Simulation summary

Task: estimate the r²SCAN result for monoclinic Tl$_2$Li$_2$SeS$_3$ [C2].
Answer: volume 24.6 Å³ per atom

Q: What does r²SCAN give for Y2MgPt3Si4 [P-4m2] (remark: metallic, and in good metals electrons carry most of the heat)?
A: The bulk over shear modulus is 2.48, the longitudinal sound speed is 5.03 km/s, the transverse sound speed is 2.58 km/s, the mean sound speed is 2.88 km/s, the Debye temperature is 330 K and the minimum lattice thermal conductivity is 0.84 W/(m K).